DFT results

r²SCAN+rVV10 gives AgScP₂S₆ (No. 163) a ΔE_f of -0.79 eV atom⁻¹.
r²SCAN predicts that a chemically disordered alloy of Pd₀.₂₅₄Ag₀.₇₄₆ (No. 225) has a ΔE_f of -0.06 eV atom⁻¹.